Calculated properties

K2Ag2SeTe (P-6m2) was studied in r²SCAN0, where its calculated direct band gap equals 1.685 eV. K2PtS2 (Immm) was studied in AM05, where its calculated direct band gap equals 1.866 eV.